{"formula": "Zr5Ni4Al", "sg": "P4/m", "xc": "r²SCAN", "atomic volume [Å^3/atom]": 17}
{"formula": "IrS2", "sg": "Pnma", "xc": "r²SCAN", "atomic volume [Å^3/atom]": 17}